| crystal | space group | system | method | result |
|---|---|---|---|---|
| V4Rh intermetallic | C2/m, no. 12 | - | r2SCAN | cell volume per atom 13.2 Å^3/atom |
| Cd2PtAg | P4/mmm | - | r2SCAN | density 12.26 g cm⁻³; mean nearest-neighbor separation 2.878 Å; a-axis length 2.988 Å; cell length c 8.008 Å; mean bond length between the Cd site and its 13 nearest neighbours 3.004 Å |
| potassium calcium tin sulfide K2CaSn2S4 | C2/m, no. 12 | - | r2SCAN0+SOC | calculated E_g^dir 2.404 eV |
| barium platinum bismuth oxide BaPtBiO6 | P312, no. 149 | - | TM | cell volume per atom 16.5 Å^3/atom |
| FePtCu2 | P4mm | - | r2SCAN+rVV10 | cell volume per atom 12.6 Å^3/atom |
| scandium tantalum oxide ScTaO4 | C2/c, no. 15 | biaxially strained by -3.6% in the (001) plane | HSE06 | cell volume per atom 10.6 Å^3/atom |
| GaB3As2BiSb | Cm, no. 8 | - | r2SCAN | density of states N(E) averaged over approximately E_F ± 0.2 eV 0.057 states/eV per atom |
| AgZnPO4 | I-4 | +1.6% biaxial strain in the (001) plane | HSE06 | calculated E_g^dir 4.324 eV; energy difference ΔE with respect to the unstrained lattice 1.480 meV/atom; half-trace of the in-plane stress tensor (compression negative) 1.035 GPa |